Calculated properties

## zinc-blende CdTe (F-43m), -2% biaxial strain in the (111) plane
vdW-DF2 results
energy relative to the unstrained structure: 5.936 meV/atom
half-trace of the in-plane stress tensor (compression negative): -1.151 GPa

## InGa6P7 (Imm2), +1.6% biaxial strain in the (001) plane
DFT (r2SCAN) results
energy relative to the unstrained structure: 4.557 meV/atom
half-trace of the in-plane stress tensor (compression negative): 2.133 GPa

## trigonal GaAl5N6 (P3m1), -2% uniaxial strain along [0001]
DFT (PBEsol) results
energy relative to the unstrained structure: 5.524 meV/atom
uniaxial stress σ (positive in tension): -8.192 GPa

## trigonal ScIn2N3 (P3m1), -2% biaxial strain in the (0001) plane
DFT (PBEsol) results
energy relative to the unstrained structure: 10.67 meV/atom
half-trace of the in-plane stress tensor (compression negative): -5.736 GPa

## zincblende SiGe, +4.5% shear strain between [001] and [110]
vdW-DF-cx results
energy relative to the unstrained structure: 9.274 meV/atom
shear stress: 3.056 GPa

## In3Al2P2As3 (R3m), -1% biaxial strain in the (0001) plane
DFT (PBEsol) results
energy relative to the unstrained structure: 2.176 meV/atom
half-trace of the in-plane stress tensor (compression negative): -1.419 GPa

## rhombohedral Ga5Al2P3Sb4 (R3m), +1.5% biaxial strain in the (0001) plane
PET-OMAD-S (machine-learned potential) results
energy relative to the unstrained structure: 4.184 meV/atom
half-trace of the in-plane stress tensor (compression negative): 1.766 GPa

## alpha-SnS (Pnma), -2.25% biaxial strain in the (001) plane
PET-OMat-S (machine-learned potential) results
energy relative to the unstrained structure: 2.114 meV/atom
half-trace of the in-plane stress tensor (compression negative): -0.608 GPa

## stannite Cu2HgGeS4 (I-42m), +1.12% shear strain between [001] and [110]
MACE-MPA-0+D3(BJ) (machine-learned potential) results
energy relative to the unstrained structure: 0.220 meV/atom
shear stress: 0.319 GPa

## hexagonal NaGeSb (P63mc), +2% biaxial strain in the (0001) plane, other dimensions held
DFT (PBEsol) results
energy relative to the unstrained structure: 5.447 meV/atom
half-trace of the in-plane stress tensor (compression negative): 1.551 GPa

## rhombohedral SrCdAsI (R-3m), +2% biaxial strain in the (0001) plane
rVV10 results
energy relative to the unstrained structure: 5.044 meV/atom
half-trace of the in-plane stress tensor (compression negative): 1.179 GPa

## monoclinic Mg5S3Se2 (Cm), -2.4% biaxial strain in the (001) plane
DFT (r2SCAN) results
energy relative to the unstrained structure: 6.139 meV/atom
half-trace of the in-plane stress tensor (compression negative): -1.723 GPa